Relaxed structures from a DFT study of OH adsorbed on Cu(100), with half a layer of Cl in fourfold hollows (c(2×2))

They can include metastable forms and reference structures, such as a clean host or a free molecule. Learned potentials proposed many of the starting structures, and made any amorphous part.

A slab (Cl8Cu64HO), relaxed in r2SCAN+rVV10 with the first 32 atoms held:
74
Lattice="10.07 0 0 0 10.07 0 0 0 24" pbc="T T F"
Cu 1.259 1.259 5
Cu 3.776 1.259 5
Cu 6.294 1.259 5
Cu 8.811 1.259 5
Cu 1.259 3.776 5
Cu 3.776 3.776 5
Cu 6.294 3.776 5
Cu 8.811 3.776 5
Cu 1.259 6.294 5
Cu 3.776 6.294 5
Cu 6.294 6.294 5
Cu 8.811 6.294 5
Cu 1.259 8.811 5
Cu 3.776 8.811 5
Cu 6.294 8.811 5
Cu 8.811 8.811 5
Cu 0 0 6.78
Cu 2.518 0 6.78
Cu 5.035 0 6.78
Cu 7.553 0 6.78
Cu 0 2.518 6.78
Cu 2.518 2.518 6.78
Cu 5.035 2.518 6.78
Cu 7.553 2.518 6.78
Cu 0 5.035 6.78
Cu 2.518 5.035 6.78
Cu 5.035 5.035 6.78
Cu 7.553 5.035 6.78
Cu 0 7.553 6.78
Cu 2.518 7.553 6.78
Cu 5.035 7.553 6.78
Cu 7.553 7.553 6.78
Cu 1.259 3.788 8.546
Cu 3.789 1.248 8.576
Cu 6.294 1.244 8.598
Cu 8.799 1.249 8.576
Cu 1.259 1.26 8.571
Cu 3.78 3.774 8.571
Cu 6.294 3.759 8.563
Cu 8.808 3.774 8.571
Cu 1.259 6.315 8.579
Cu 3.772 6.301 8.565
Cu 6.294 6.277 8.557
Cu 8.816 6.301 8.565
Cu 1.259 8.819 8.571
Cu 3.768 8.82 8.587
Cu 6.294 8.817 8.551
Cu 8.82 8.82 8.587
Cu 2.522 2.54 10.335
Cu 10.067 2.54 10.335
Cu 2.524 5.047 10.343
Cu 5.006 5.032 10.345
Cu 7.583 5.032 10.345
Cu 10.065 5.047 10.343
Cu 4.995 7.504 10.322
Cu 7.594 7.504 10.321
Cu 2.523 0.04 10.367
Cu 10.064 0.04 10.367
Cu 5.017 2.486 10.371
Cu 7.571 2.486 10.37
Cu 2.53 7.559 10.389
Cu 10.058 7.559 10.389
Cu 5.011 10.058 10.424
Cu 7.576 10.058 10.424
O 6.295 5.605 11.673
Cl 6.296 8.521 11.896
Cl 1.259 1.491 11.99
Cl 3.721 3.787 12.012
Cl 8.868 3.788 12.011
Cl 1.261 6.146 11.989
Cl 6.294 1.617 12.098
Cl 3.184 8.883 12.158
Cl 9.409 8.881 12.159
H 6.295 5.056 12.468

A slab (Cl8Cu64HO), relaxed in rev-vdW-DF2 with the first 32 atoms held:
74
Lattice="10.204 0 0 0 10.204 0 0 0 24.3192" pbc="T T F"
Cu 1.276 1.276 5.066
Cu 3.826 1.276 5.066
Cu 6.378 1.276 5.066
Cu 8.928 1.276 5.066
Cu 1.276 3.826 5.066
Cu 3.826 3.826 5.066
Cu 6.378 3.826 5.066
Cu 8.928 3.826 5.066
Cu 1.276 6.378 5.066
Cu 3.826 6.378 5.066
Cu 6.378 6.378 5.066
Cu 8.928 6.378 5.066
Cu 1.276 8.928 5.066
Cu 3.826 8.928 5.066
Cu 6.378 8.928 5.066
Cu 8.928 8.928 5.066
Cu 0 0 6.87
Cu 2.551 0 6.87
Cu 5.102 0 6.87
Cu 7.653 0 6.87
Cu 0 2.551 6.87
Cu 2.551 2.551 6.87
Cu 5.102 2.551 6.87
Cu 7.653 2.551 6.87
Cu 0 5.102 6.87
Cu 2.551 5.102 6.87
Cu 5.102 5.102 6.87
Cu 7.653 5.102 6.87
Cu 0 7.653 6.87
Cu 2.551 7.653 6.87
Cu 5.102 7.653 6.87
Cu 7.653 7.653 6.87
Cu 6.378 3.827 8.611
Cu 1.276 1.283 8.691
Cu 3.829 1.278 8.685
Cu 6.378 1.272 8.698
Cu 8.927 1.278 8.685
Cu 1.276 3.827 8.682
Cu 3.823 3.827 8.698
Cu 8.932 3.827 8.698
Cu 1.276 6.37 8.69
Cu 3.829 6.375 8.685
Cu 6.378 6.382 8.698
Cu 8.926 6.376 8.685
Cu 1.276 8.929 8.666
Cu 3.834 8.929 8.691
Cu 6.378 8.929 8.682
Cu 8.921 8.929 8.691
Cu -0.001 0.002 10.478
Cu 2.553 0.002 10.478
Cu 5.098 0.004 10.51
Cu 7.658 0.005 10.509
Cu 2.555 2.547 10.509
Cu 5.053 2.502 10.497
Cu 7.703 2.502 10.497
Cu 10.2 2.547 10.509
Cu 2.555 5.107 10.509
Cu 10.2 5.107 10.51
Cu 5.052 5.151 10.497
Cu 7.702 5.152 10.497
Cu 5.098 7.649 10.509
Cu 7.657 7.649 10.509
Cu 2.552 7.652 10.478
Cu 10.203 7.652 10.478
O 6.378 3.826 11.38
Cl 1.277 1.184 12.137
Cl 1.274 6.469 12.137
Cl 3.735 8.928 12.137
Cl 9.02 8.929 12.137
Cl 6.378 0.918 12.268
Cl 3.469 3.829 12.268
Cl 9.286 3.826 12.268
Cl 6.378 6.735 12.267
H 6.377 3.826 12.361

A slab (Cl8Cu64HO), relaxed in vdW-DF2 with the first 32 atoms held:
74
Lattice="10.6168 0 0 0 10.6168 0 0 0 25.3032" pbc="T T F"
Cu 1.327 1.327 5.271
Cu 3.981 1.327 5.271
Cu 6.636 1.327 5.271
Cu 9.289 1.327 5.271
Cu 1.327 3.981 5.271
Cu 3.981 3.981 5.271
Cu 6.636 3.981 5.271
Cu 9.289 3.981 5.271
Cu 1.327 6.636 5.271
Cu 3.981 6.636 5.271
Cu 6.636 6.636 5.271
Cu 9.289 6.636 5.271
Cu 1.327 9.289 5.271
Cu 3.981 9.289 5.271
Cu 6.636 9.289 5.271
Cu 9.289 9.289 5.271
Cu 0 0 7.148
Cu 2.655 0 7.148
Cu 5.308 0 7.148
Cu 7.963 0 7.148
Cu 0 2.655 7.148
Cu 2.655 2.655 7.148
Cu 5.308 2.655 7.148
Cu 7.963 2.655 7.148
Cu 0 5.308 7.148
Cu 2.655 5.308 7.148
Cu 5.308 5.308 7.148
Cu 7.963 5.308 7.148
Cu 0 7.963 7.148
Cu 2.655 7.963 7.148
Cu 5.308 7.963 7.148
Cu 7.963 7.963 7.148
Cu 6.636 3.981 8.916
Cu 1.327 1.339 9.047
Cu 3.981 1.325 9.046
Cu 6.636 1.315 9.043
Cu 9.291 1.325 9.046
Cu 3.969 3.981 9.043
Cu 9.303 3.982 9.043
Cu 1.327 6.621 9.048
Cu 3.98 6.636 9.046
Cu 6.636 6.649 9.042
Cu 9.291 6.636 9.046
Cu 1.327 9.289 9.024
Cu 3.995 9.289 9.048
Cu 9.277 9.289 9.048
Cu 1.327 3.981 9.054
Cu 6.636 9.29 9.054
Cu 2.657 -0.001 10.894
Cu 5.298 0.018 10.939
Cu 7.975 0.018 10.939
Cu 10.615 -0.001 10.894
Cu 2.672 2.64 10.937
Cu 5.258 2.603 10.882
Cu 8.014 2.604 10.882
Cu 10.6 2.64 10.937
Cu 2.674 5.317 10.941
Cu 10.597 5.317 10.941
Cu 5.259 5.358 10.88
Cu 8.012 5.359 10.88
Cu 5.298 7.944 10.939
Cu 7.974 7.944 10.939
Cu -0.001 7.959 10.893
Cu 2.655 7.959 10.893
O 6.636 3.979 11.777
Cl 1.329 1.198 12.629
Cl 1.326 6.744 12.628
Cl 3.863 9.282 12.628
Cl 9.409 9.283 12.628
Cl 6.636 0.912 12.757
Cl 3.571 3.97 12.757
H 6.635 3.98 12.755
Cl 9.7 3.967 12.757
Cl 6.636 7.041 12.756

A slab (Cl8Cu64HO), relaxed in RPBE with the first 32 atoms held:
74
Lattice="10.3882 0 0 0 10.3882 0 0 0 24.7584" pbc="T T F"
Cu 1.299 1.299 5.158
Cu 3.895 1.299 5.158
Cu 6.493 1.299 5.158
Cu 9.089 1.299 5.158
Cu 1.299 3.895 5.158
Cu 3.895 3.895 5.158
Cu 6.493 3.895 5.158
Cu 9.089 3.895 5.158
Cu 1.299 6.493 5.158
Cu 3.895 6.493 5.158
Cu 6.493 6.493 5.158
Cu 9.089 6.493 5.158
Cu 1.299 9.089 5.158
Cu 3.895 9.089 5.158
Cu 6.493 9.089 5.158
Cu 9.089 9.089 5.158
Cu 0 0 6.994
Cu 2.598 0 6.994
Cu 5.194 0 6.994
Cu 7.792 0 6.994
Cu 0 2.598 6.994
Cu 2.598 2.598 6.994
Cu 5.194 2.598 6.994
Cu 7.792 2.598 6.994
Cu 0 5.194 6.994
Cu 2.598 5.194 6.994
Cu 5.194 5.194 6.994
Cu 7.792 5.194 6.994
Cu 0 7.792 6.994
Cu 2.598 7.792 6.994
Cu 5.194 7.792 6.994
Cu 7.792 7.792 6.994
Cu 3.897 1.3 8.847
Cu 9.088 1.3 8.847
Cu 1.299 3.896 8.844
Cu 6.493 3.896 8.754
Cu 3.897 6.491 8.847
Cu 9.088 6.491 8.847
Cu 1.299 9.09 8.824
Cu 6.493 9.09 8.844
Cu 1.299 1.309 8.852
Cu 6.493 1.29 8.851
Cu 3.887 3.896 8.851
Cu 9.099 3.896 8.851
Cu 1.299 6.483 8.852
Cu 6.493 6.502 8.851
Cu 3.906 9.09 8.852
Cu 9.08 9.09 8.852
Cu 2.599 0.002 10.667
Cu 5.192 0.011 10.705
Cu 7.795 0.011 10.705
Cu 10.387 0.002 10.667
Cu 2.608 2.594 10.705
Cu 5.154 2.557 10.665
Cu 7.832 2.557 10.665
Cu 10.378 2.594 10.705
Cu 2.608 5.197 10.705
Cu 5.153 5.234 10.664
Cu 7.831 5.235 10.665
Cu 10.377 5.197 10.705
Cu 2.599 7.789 10.667
Cu 5.191 7.78 10.705
Cu 7.794 7.781 10.705
Cu 10.387 7.79 10.667
O 6.493 3.896 11.591
Cl 1.3 1.193 12.345
Cl 1.297 6.598 12.345
Cl 3.791 9.089 12.345
Cl 9.195 9.09 12.345
Cl 6.493 0.907 12.487
Cl 3.504 3.897 12.487
Cl 9.481 3.894 12.487
Cl 6.493 6.884 12.487
H 6.492 3.896 12.566
